Computed values

| Formula | Case | Functional | Remark | Free-surface segregation energy from a substitutional site in bulk Cu (negative if bound) (solute at its most stable site on either fracture surface) [eV] |
|---|---|---|---|---|
| Bi at the fcc Cu Σ5 (210)[001] symmetric tilt GB | one solute atom per 0.86 nm² | r²SCAN | not checked against measurements | -3.29 |